First-principles data

HSE06 on r2SCAN geometries run on In-Ga-Zn oxide (amorphous, 1:1:2 metal atomic ratio), O atom (bonded to 2 Ga and 1 Zn; 3.24 Å from the defect) at an O vacancy (charge +2; the missing O was bonded to 2 Ga and 1 Zn; nearest metals Zn at 1.9 Å, Ga at 2.2 Å, Zn at 2.5 Å, Zn at 2.6 Å and Ga at 2.9 Å) (remark: such values missed their lab check; a learned potential made the glass; includes a lasting rearrangement of the glass) finished: ¹⁷O quadrupolar coupling constant C_Q = -3.12 MHz
HSE06 on r2SCAN geometries run on In-Ga-Zn oxide (amorphous, 10:1:1 metal atomic ratio), O atom (bonded to 3 In; 3.54 Å from the defect) at an O vacancy (charge +2; the missing O was bonded to 4 In; nearest metals In at 2.3 Å, In at 2.4 Å, In at 2.4 Å, In at 2.8 Å and In at 3.4 Å) (remark: such values missed their lab check; a learned potential made the glass; the sign means little, as η is near 1) finished: ¹⁷O quadrupolar coupling constant C_Q = -2.64 MHz